Calculated properties

Q: What does r2SCAN give for Hf2GeSb (R3m, no. 160)?
A: The number of 5d electrons per hafnium atom in filled states is 3.1, the occupied Hf 5d band center relative to the Fermi level is -2.42 eV, the number of 4s electrons per germanium atom in filled states is 1.3, the occupied Ge 4s band center relative to the Fermi level is -8.99 eV, the number of 4p electrons per germanium atom in filled states is 3.1 and the occupied Ge 4p band center relative to the Fermi level is -2.79 eV.

Task: estimate the r2SCAN result for RhPd14Sn (Amm2, no. 38).
Answer: number of 4d electrons per rhodium atom in filled states 8.3, occupied Rh 4d band center relative to the Fermi level -2.38 eV, number of 4d electrons per palladium atom in filled states 9.3, occupied Pd 4d band center relative to the Fermi level -2.57 eV, number of 5s electrons per tin atom in filled states 1.3 and occupied Sn 5s band center relative to the Fermi level -8.32 eV

Q: What does r2SCAN+rVV10 give for Mn4CrTe8 (C2/m, no. 12)?
A: The number of 5p electrons per tellurium atom in filled states is 4.5 and the occupied Te 5p band center relative to the Fermi level is -3.06 eV.

Q: What does r2SCAN give for Gd3ONTe2 (Pnma, no. 62)?
A: The number of 5d electrons per gadolinium atom in filled states is 1.6, the occupied Gd 5d band centre relative to the VBM is -2.75 eV, the number of 4f electrons per gadolinium atom in filled states is 7.1, the occupied Gd 4f band centre relative to the VBM is -4.35 eV, the number of 2p electrons per oxygen atom in filled states is 4.8 and the occupied O 2p band centre relative to the VBM is -3.81 eV.

Q: What does r2SCAN+rVV10 give for CsCdCmSe3 (Cmcm)?
A: The number of 5p electrons per cesium atom in filled states is 6.0, the occupied Cs 5p band centre relative to the VBM is -7.88 eV, the number of 4d electrons per cadmium atom in filled states is 10, the occupied Cd 4d band centre relative to the VBM is -8.06 eV, the Cm 6d orbital occupancy per atom is 1.9 and the Cm 5f orbital occupancy per atom is 7.2.

Q: What does r2SCAN give for BaV2TeO8 (P2_1/c, no. 14)?
A: The number of 5p electrons per tellurium atom in filled states is 1.7, the occupied Te 5p band centre relative to the VBM is -4.73 eV, the number of 2p electrons per oxygen atom in filled states is 4.9 and the occupied O 2p band centre relative to the VBM is -2.68 eV.

Task: estimate the r2SCAN+rVV10 result for C14H14ClN (P-1, no. 2).
Answer: number of 3p electrons per chlorine atom in filled states 5.1 and occupied Cl 3p band centre relative to the VBM -3.16 eV

Q: What does r2SCAN give for SmBS3 (Pna2_1, no. 33)?
A: The number of 5d electrons per samarium atom in filled states is 1.7, the number of 2p electrons per boron atom in filled states is 2.3, the number of 3p electrons per sulfur atom in filled states is 4.5 and the occupied S 3p band centre relative to the VBM is -2.35 eV.

Q: What does r2SCAN+rVV10 give for MnSe5 (P2/m, no. 10)?
A: The number of 3d electrons per manganese atom in filled states is 5.4, the occupied Mn 3d band centre relative to the VBM is -3.33 eV, the number of 4p electrons per selenium atom in filled states is 4.2 and the occupied Se 4p band centre relative to the VBM is -3.23 eV.

Q: What does r2SCAN+U+rVV10 give for RbCu2MnCl8 (P-1, no. 2)?
A: The number of 4p electrons per rubidium atom in filled states is 6.0, the occupied Rb 4p band centre relative to the VBM is -9.23 eV, the number of 3d electrons per copper atom in filled states is 9.3, the occupied Cu 3d band centre relative to the VBM is -3.89 eV, the number of 3d electrons per manganese atom in filled states is 5.1 and the occupied Mn 3d band centre relative to the VBM is -3.98 eV.

Q: What does r2SCAN give for NiIrVS4 (Imma, no. 74)?
A: The number of 3d electrons per nickel atom in filled states is 8.6, the occupied Ni 3d band center relative to the Fermi level is -2.11 eV, the number of 5d electrons per iridium atom in filled states is 7.5, the occupied Ir 5d band center relative to the Fermi level is -3.10 eV, the number of 3d electrons per vanadium atom in filled states is 3.7 and the occupied V 3d band center relative to the Fermi level is -2.04 eV.

Q: What does r2SCAN give for Zr3Zn4Al2 (C2/m, no. 12)?
A: The number of 4d electrons per zirconium atom in filled states is 3.5, the occupied Zr 4d band center relative to the Fermi level is -1.81 eV, the number of 3d electrons per zinc atom in filled states is 9.9, the occupied Zn 3d band center relative to the Fermi level is -7.35 eV, the number of 3p electrons per aluminum atom in filled states is 2.9 and the occupied Al 3p band center relative to the Fermi level is -2.63 eV.

Q: What does r2SCAN give for Ca8RhAu2 (C2/m, no. 12)?
A: The number of 4d electrons per rhodium atom in filled states is 9.2, the occupied Rh 4d band center relative to the Fermi level is -1.96 eV, the number of 5d electrons per gold atom in filled states is 9.9 and the occupied Au 5d band center relative to the Fermi level is -4.81 eV.

Q: What does r2SCAN give for Y7Ru2Te2 (Imm2)?
A: The number of 4d electrons per yttrium atom in filled states is 2.0, the occupied Y 4d band center relative to the Fermi level is -1.79 eV, the number of 4d electrons per ruthenium atom in filled states is 7.5, the occupied Ru 4d band center relative to the Fermi level is -1.84 eV, the number of 5s electrons per tellurium atom in filled states is 1.6 and the occupied Te 5s band center relative to the Fermi level is -12.28 eV.

Task: estimate the r2SCAN result for LaCeZn2As2O2 (P4mm, no. 99).
Answer: number of 4f electrons per cerium atom in filled states 1.2, occupied Ce 4f band center relative to the Fermi level -0.71 eV, number of 3d electrons per zinc atom in filled states 10, occupied Zn 3d band center relative to the Fermi level -8.39 eV, number of 4s electrons per arsenic atom in filled states 1.7 and occupied As 4s band center relative to the Fermi level -11.74 eV

Task: estimate the r2SCAN+rVV10 result for CF4 (C2/c).
Answer: number of 2p electrons per carbon atom in filled states 1.1, occupied C 2p band centre relative to the VBM -5.78 eV, number of 2p electrons per fluorine atom in filled states 5.3 and occupied F 2p band centre relative to the VBM -2.14 eV

Task: estimate the r2SCAN result for Sc4Ag (C2/m, no. 12).
Answer: number of 3d electrons per scandium atom in filled states 1.9, occupied Sc 3d band center relative to the Fermi level -0.92 eV, number of 4d electrons per silver atom in filled states 9.7 and occupied Ag 4d band center relative to the Fermi level -5.45 eV

Q: What does r2SCAN+rVV10 give for C11H8BrHgI2N3O (C2/m)?
A: The number of 2p electrons per nitrogen atom in filled states is 3.4, the occupied N 2p band centre relative to the VBM is -5.05 eV, the number of 1s electrons per hydrogen atom in filled states is 0.6, the occupied H 1s band centre relative to the VBM is -6.21 eV, the number of 5p electrons per iodine atom in filled states is 5.5 and the occupied I 5p band centre relative to the VBM is -1.68 eV.

Q: What does r2SCAN give for La3RuGa (Pnma, no. 62)?
A: The number of 4s electrons per gallium atom in filled states is 1.2, the occupied Ga 4s band center relative to the Fermi level is -5.96 eV, the number of 4p electrons per gallium atom in filled states is 2.2 and the occupied Ga 4p band center relative to the Fermi level is -1.35 eV.

Q: What does r2SCAN+rVV10 give for C32H24Cl2Cu2N4O6 (P-1, no. 2)?
A: The number of 2p electrons per nitrogen atom in filled states is 3.6, the occupied N 2p band centre relative to the VBM is -5.28 eV, the number of 1s electrons per hydrogen atom in filled states is 0.6, the occupied H 1s band centre relative to the VBM is -6.23 eV, the number of 3d electrons per copper atom in filled states is 9.3 and the occupied Cu 3d band centre relative to the VBM is -2.10 eV.

Task: estimate the r2SCAN result for Ba2PdPt (P2_1/m, no. 11).
Answer: number of 5p electrons per barium atom in filled states 6.0, occupied Ba 5p band center relative to the Fermi level -13.53 eV, number of 4d electrons per palladium atom in filled states 9.7, occupied Pd 4d band center relative to the Fermi level -2.25 eV, number of 5d electrons per platinum atom in filled states 9.5 and occupied Pt 5d band center relative to the Fermi level -2.33 eV

Q: What does r2SCAN+rVV10 give for Ca2YPaSb4 (P2/m, no. 10)?
A: The number of 5p electrons per antimony atom in filled states is 4.1 and the occupied Sb 5p band centre relative to the VBM is -1.71 eV.

Q: What does r2SCAN+rVV10 give for CsK2PdO2 (Pnnm)?
A: The number of 2p electrons per oxygen atom in filled states is 5.1 and the occupied O 2p band centre relative to the VBM is -2.66 eV.

Task: estimate the r2SCAN result for La2RhPtP2 (P-6m2, no. 187).
Answer: number of 5d electrons per lanthanum atom in filled states 2.0, occupied La 5d band center relative to the Fermi level -2.88 eV, number of 4f electrons per lanthanum atom in filled states 0.2, occupied La 4f band center relative to the Fermi level -1.91 eV, number of 4d electrons per rhodium atom in filled states 8.4 and occupied Rh 4d band center relative to the Fermi level -2.40 eV